Simulation summary

## Al–CH₃ bond cleavage in adsorbed Al(CH₃), giving Al* + CH₃*, on Al/Ni-terminated NiAl(110)
r2SCAN+rVV10//rev-vdW-DF2 results
remark: the same calculation in rev-vdW-DF2 missed its lab check
ETS − EIS, with the adsorbed reactant as initial state: 1.69 eV

## amorphous SiO2 with 4.1 OH per nm², reaction O-[C3H9Si]* + Ru(acac)3 → O-Ru(acac)2* + [C3H9Si]acac (Ru(acac)3 = tris(acetylacetonato)ruthenium) at a full inhibitor layer of (dimethylamino)trimethylsilane (bound by SiMe3(NMe2) + H* → SiC3H9* + C2H7N; 2.8 per nm²), less one molecule per cell,, 1.45 nm² cell, gas at 10 Pa
transition-state theory on rev-vdW-DF2//r2SCAN+rVV10 results
remark: not checked against measurements; a higher saddle may lie on the way; crowded by its periodic images; one patch of a glass that a learned potential made; the slab has a lower form; with estimated vibrations
base-10 logarithm of the per-site net rate in s⁻¹ at 150 °C, assuming no competing reactions: -40.3
base-10 logarithm of the per-site net rate in s⁻¹ at 250 °C, assuming no competing reactions: -33.6
base-10 logarithm of the per-site net rate in s⁻¹ at 350 °C, assuming no competing reactions: -28.9

## a-InGaZnO (In:Ga:Zn = 4:1:1), In atom (neighbours O at 2.03, 2.04, 2.22 and 2.60 Å; H at 1.80 Å; nearest metal In at 3.32 Å; 1.8 Å from the defect) at an O vacancy holding one H (charge +1; as H on metal; the missing O was bonded to 4 In; nearest metals In at 2.0 Å, In at 2.1 Å, In at 2.2 Å, In at 2.8 Å and In at 3.7 Å)
r2SCAN results
remark: not checked against measurements; a learned potential made the glass; without the cell's charged background, about 0.2 eV higher per unit of positive charge; with the core hole its sign may differ
initial-state In 1s core-level binding energy shift relative to the In average in the defect-free film: 0.50 eV
initial-state ΔBE(In 1s) vs. the same atom without the defect: 0.44 eV

## AlCl3 adsorbed on fluorinated monoclinic ZrO2(-111), with 18.0 F per nm², coverage 0.75 per nm², intact
RPA@PBEsol//r2SCAN+rVV10 results
remark: not checked against measurements; counts from the monomer, though the vapour can be largely dimers; the surface is metastable, as it has a lower form; a bond of the surface opens
adsorbate binding energy Eb (more negative = stronger binding): -1.25 eV

## gaseous ZnMeI, name: iodo(methyl)zinc
r2SCAN-D4//ωB97X-D3(BJ) results
remark: not checked against measurements; probably a little low, as the bonds to iodine come out too short
first VDE of the corresponding monoanion: 1.49 eV

## WOF₄ + AlH(CH₃)₂ → WH(O)F₃ + Al(CH₃)₂F (gas-phase ligand exchange)
ωB97X-D3(BJ) results
r(W–F) of the reacting bond in the first reactant: 1.85 Å
W–F Mayer bond order in the first reactant (reacting bond): 1.02
Hirshfeld atomic charge on tungsten in reactant 1: 1.01 e
separation between the Al and H atoms of the second reactant's reacting bond: 1.59 Å
Mayer bond index for the Al-H bond that reacts in the second reactant: 0.94
Al Hirshfeld charge (reactant 2): 0.55 e

## the reaction CH3CH(CH3)NCHCNC(CH2)CH3* → CH3CH(CH3)NCHCNC(CH2)CH2* + H* on Ni(111)
harmonic transition-state theory on optB88-vdW//rev-vdW-DF2 results
remark: the same calculation in rev-vdW-DF2 missed its lab check on barriers
log10 kf(200 °C) in s⁻¹: 7.8
log10 kf(300 °C) in s⁻¹: 8.6
log10 kf(400 °C) in s⁻¹: 9.3
log10 of the reverse reaction rate per site in s⁻¹ at unit coverages and 300 °C: 7.2

## gas-phase dissociative electron attachment e⁻ + SnMe2I → SnMeI⁻ + CH3
CCSD(T)//ωB97X-D3(BJ) results
remark: not checked against measurements
reaction threshold energy from thermochemistry at 0 K: -0.03 eV